We ran r2SCAN with HSE06 band edges on V3Ge on AlN(10-10) (remark: this method failed its lab check) and found that its ΦBn is 2.24 eV and its ΦBp is 3.37 eV.
We ran r2SCAN+rVV10 on the Si(100)/Sb2S3(100) interface and found that its separation work is 1.82 J/m^2, its d_min (film–substrate) is 2.23 Å and its interface dipole potential is 0.53 eV.
When CaHf0.25Ti0.75O3/SrTiO3 on CaHf0.25Ti0.75O3(001) is calculated with a dielectric-dependent hybrid + SOC (remark: this method failed a lab check: barrier for electrons), the barrier height for electrons going from CaHf0.25Ti0.75O3 to SrTiO3 is -0.276 eV.
We ran HSE06 + SOC on the junction between Zn0.9375Cd0.0625S0.125Te0.875 and Cd0.3125Mg0.6875S on InP(110) and found that its barrier height for electrons going from Zn0.9375Cd0.0625S0.125Te0.875 to Cd0.3125Mg0.6875S is -0.574 eV, its barrier height for holes going from Zn0.9375Cd0.0625S0.125Te0.875 to Cd0.3125Mg0.6875S is 1.951 eV, its calculated energy gap of Zn0.9375Cd0.0625S0.125Te0.875 is 1.813 eV and its calculated energy gap of Cd0.3125Mg0.6875S is 3.189 eV.
We ran a dielectric-dependent hybrid + SOC on the junction between β-AlGaO3 and β-Al1.25Ga0.75O3 on β-AlGaO3(010) (remark: this method failed a lab check: barrier for holes) and found that its barrier height for holes going from β-AlGaO3 to β-Al1.25Ga0.75O3 is 0.064 eV.
We ran r2SCAN+rVV10 with HSE06 band edges on Bi2Se3(0001)/Ba2ZrS4(001) and found that its barrier height for holes going from Bi2Se3 to Ba2ZrS4 is -0.38 eV.
When the BaPdS2(110)/tetragonal HfO2(101) interface is calculated with r2SCAN+rVV10, the separation work is 0.68 J/m^2, the d_min (film–substrate) is 2.64 Å and the interface dipole potential is -1.34 eV.
When InTaO4(110)/Sc2S3(001) is calculated with r2SCAN+rVV10 with HSE06 band edges, the barrier height for holes going from InTaO4 to Sc2S3 is -2.18 eV and the barrier height for electrons going from Sc2S3 to InTaO4 is 1.25 eV.
We ran HSE06 with r2SCAN's spin-orbit shift on WSeS on Mo0.5W0.5S2 and found that its calculated energy gap of Mo0.5W0.5S2 is 2.051 eV and its calculated energy gap of WSeS is 1.904 eV.
When the Ti8C5(01-12)/YInO3(10-10) interface is calculated with r2SCAN+rVV10, the d_min (film–substrate) is 1.84 Å and the interface dipole potential is 0.76 eV.
We ran r²SCAN on 4H-SiC covered by a-Be0.7Ta0.3O1.45 (remark: a learned potential made the glass) and found that its dielectric layer mass density is 4.986 g cm⁻³ and its insulator ε∞ is 3.233.
We ran HSE06 + SOC on AlSb/Al0.375Ga0.625Sb on InAs(001) and found that its barrier height for electrons going from AlSb to Al0.375Ga0.625Sb is -0.070 eV, its barrier height for holes going from AlSb to Al0.375Ga0.625Sb is -0.285 eV, its calculated energy gap of AlSb is 1.419 eV and its calculated energy gap of Al0.375Ga0.625Sb is 1.064 eV.
We ran r2SCAN+rVV10 on the Cu2CdGeS4(010)/Bi2Te3(0001) interface and found that its separation work is 0.27 J/m^2, its d_min (film–substrate) is 3.51 Å and its interface dipole potential is 0.07 eV.
We ran r2SCAN+rVV10 on the TiAl(001)/MgPd(100) interface and found that its separation work is 4.16 J/m^2, its d_min (film–substrate) is 2.45 Å and its contact potential Vc is 0.13 eV.
When MgSc2S4(110)/CaSe(100) is calculated with r2SCAN+rVV10 with HSE06 band edges, the barrier height for holes going from MgSc2S4 to CaSe is -0.90 eV and the barrier height for electrons going from CaSe to MgSc2S4 is -1.13 eV.
We ran r²SCAN on crystalline Ru3Ir/a-HfO2, with 2 interfacial O atoms per nm² (remark: a learned potential made the glass; this method failed its lab check) and found that its effective gate work function φm,eff is 4.859 eV.